formula  space group  case  method  result
CaF2-type nickel disilicide(111) surface  -  9.3 Å thick film  vdW-DF-cx  surface energy γ 1.4 J/m2
Cu3AgBr4  P-43m  -  GFN1-xTB (tight binding)  bulk modulus B 48 GPa
Nb$_{3}$CN$_{2}$  R32  V$_{\mathrm{C}}^{0}$ defect, 24-site supercell  LDA  density of states N(E) averaged over approximately E$_{F}$ ± 0.4 eV 0.323 states/eV per atom
BeCdSeS  Pmm2  F$_{\mathrm{i}}^{0}$ defect, 32-atom host supercell, chemical potentials taken from the elemental phases  SevenNet-l3i5 (machine-learned potential)  energy of formation -2.4 eV